DFT results

According to PBEsol ΔSCF on r2SCAN+rVV10 geometries, a C atom (in C4H10O2Sb; bonded to 3 H and C; one of 2 alike) of the adsorbed product of the step O-H* + Sb(OEt)3 → O-Sb(OEt)2* + EtOH on hydroxylated α-Al2O3(0001), with 15.3 bridging OH per nm² (coverage 0.73 per nm²) (remark: its lab check passed, but had no case like this; the product may have lower forms; less sure, as electrons probably drifted into a level that the hole pulls down) has a core-level C 1s binding energy (from the vacuum level of the adsorbate-free surface, calibrated to one measured line) of 289.31 eV.